DFT results

We ran r2SCAN meta-GGA on LiSiBO4 (space group Pc) and found that its maximum longitudinal piezoelectric stress coefficient is 0.44 C/m², its piezoelectric charge coefficient d33 along the direction of its maximum is 2.4 pC/N, its largest g33 over all crystal orientations is 43.7 mV m/N, its maximum shear piezoelectric coefficient is 3.9 pC/N, its hydrostatic piezoelectric charge coefficient is 0.4 pC/N and its max. k_t² is 1.6 %.